{"formula": "trigonal Ga₂Al₂P₃Sb", "sg": "P3m1", "case": "neutral Al-on-Sb antisite, 32-atom cell, from the pure elements", "xc": "DFT-PBEsol", "remark": "doubtful", "E_f [eV]": 0.76}
{"formula": "cubic Ta₆AlGe (tantalum aluminum germanide)", "sg": "Pm-3", "case": "neutral C in an interstitial position, 32-atom cell, from the pure elements", "xc": "rev-vdW-DF2", "remark": "doubtful: it includes the strain energy of another functional's geometry", "E_f [eV]": 0.77}